crystal; space group; functional; result
Nb3Co4Ga2; P-3m1, no. 164; r2SCAN meta-GGA; "electrons per atom (filled shells, Nb 4d) 4.4; band centre from the Fermi level (filled shells, Nb 4d) -2.82 eV; electrons per atom (filled shells, Co 3d) 7.8; band centre from the Fermi level (filled shells, Co 3d) -2.39 eV; electrons per atom (filled shells, Ga 4s) 1.1; band centre from the Fermi level (filled shells, Ga 4s) -7.76 eV"
fluor-buergerite (NaFe3Al6Si6O21(BO3)3F); -; r2SCAN+U; site moments (F) 0.04 μB
CsKBe2Cl6; C2/c, no. 15; r2SCAN+rVV10 shifted to the HSE06 gap; "onset of direct absorption at 1 per μm 7.22 eV; calculated onset above band gap 0.49 eV; onset of direct absorption at 10 per μm 7.75 eV; direct absorption at 589 nm 0.00 per μm; efficiency of an ideal solar cell 0.5 μm thick by direct absorption 0.0 %"
Zr3Au2Ga4; C2/m; r2SCAN meta-GGA; volume 18.1 Å³/atom
Tl2NiPd3Se6; P-3m1; r2SCAN meta-GGA; "hole mass (in the ab plane) 0.42 m_e; hole mass (along c) 0.18 m_e"
Cs2AgEuCl6; Fm-3m, no. 225; r2SCAN+rVV10; "site moments (Ag) -0.14 μB; site moments (Eu) 6.27 μB; site moments (Cl) -0.04 μB"
RbLiPbS2; C2/m; r2SCAN+rVV10; "hole density of states mass 4.9 m_e; effective density of valence states at 300 K 2.7e+20 per cm³; distance to the next valence band 0.21 eV"
La2ZnTiO6; P21/c; r2SCAN meta-GGA; "electrons per atom (filled shells, Ti 3d) 1.9; band centre from the valence band top (filled shells, Ti 3d) -3.11 eV; electrons per atom (filled shells, O 2p) 4.9; band centre from the valence band top (filled shells, O 2p) -2.19 eV"
CsRb3Ag2P2; Pm, no. 6; r2SCAN+rVV10; "nearest neighbours (Ag–P) 2.44 Å; nearest neighbours (Rb–P) 3.46 Å; nearest neighbours (Rb–Rb) 3.53 Å; nearest neighbours (Cs–Rb) 3.57 Å"
ordered LaGe0.25Si0.75; Pmm2, no. 25; r2SCAN meta-GGA; "mean Bader basin volume (La) 25.6 Å³; mean Bader basin volume (Ge) 27.2 Å³; mean Bader basin volume (Si) 26.6 Å³"
Mn3TiO8; R-3m; r2SCAN+U+rVV10; "gap slope with pressure -27.4 meV/GPa; calculated gap slope with log volume 1.22 eV; calculated least direct gap slope with log volume 0.63 eV; log moment slope with log volume 0.10; hydrostatic bulk modulus 44.8 GPa"
BaSi; Cmcm, no. 63; r2SCAN meta-GGA; "states at the Fermi level per eV per atom of its element (Ba 5d) 0.51; states at the Fermi level per eV per atom of its element (Si 3p) 0.16"
Li3Ce2HfS6; C2/m, no. 12; HSE06 hybrid DFT; calculated band gap 0.00 eV
Li4AlRuO6; C2; r2SCAN meta-GGA; "electron mass (along b) 3.3 m_e; electron mass (along a) 11 m_e; electron mass (normal to the ab plane) 16 m_e"
Fe5Pt6Ge; Immm, no. 71; r2SCAN meta-GGA; "mean Bader charge (Fe) 0.77 e; mean Bader charge (Pt) -0.74 e; mean Bader charge (Ge) 0.59 e"
C11H10CuN4O5; P-1, no. 2; r2SCAN+rVV10 shifted to the HSE06 gap; "refractive index at 589 nm (at 63° from c) 1.50; refractive index at 589 nm (at 31° from a) 1.91; refractive index at 589 nm (at 28° from c) 1.98"
SrMg2Si2; I4/mmm, no. 139; r2SCAN meta-GGA; states at the Fermi level 0.22 per eV per atom
B2TeO5; C2/c; r2SCAN+rVV10 shifted to the HSE06 gap; "refractive index at 589 nm (along a) 1.73; refractive index at 589 nm (perpendicular to the ab plane) 1.80; refractive index at 589 nm (along b) 1.82"
Y2CuSn; Amm2, no. 38; r2SCAN meta-GGA; "shear modulus 41.8 GPa; Young's modulus 105 GPa; Poisson ratio 0.25; density 5.96 g/cm³; hydrostatic bulk modulus 70.1 GPa; universal anisotropy index 0.45"
CaLaRu2Ge2; P4mm, no. 99; r2SCAN meta-GGA; "interband ε2 (3 eV) 9.8; interband ε2 (5 eV) 8.5"
TaVCrRu; F-43m, no. 216; r2SCAN meta-GGA; volume 14.0 Å³/atom
Sr2Pb2Cu2RuO8Cl; P4/mmm, no. 123; r2SCAN+U; "energy above hull 20 meV/atom; density 7.07 g/cm³; formation energy with spin-orbit coupling -1.671 eV/atom"
Rb3K3MgBr8; R-3m, no. 166; r2SCAN+rVV10; "field gradient Vzz (Rb) 3.23 ×10²¹ V/m²; field gradient's asymmetry (Rb) 0.68; quadrupole coupling size (Rb) 10.4 MHz; highest NQR line (Rb) 5.60 MHz; field gradient Vzz (K) 1.27 ×10²¹ V/m²; field gradient's asymmetry (K) 0.82"
Sr2HfTaO6; Fm-3m; r2SCAN meta-GGA; "permittivity at 633 nm (ε1) 0.13; permittivity at 633 nm (ε2) 0.98"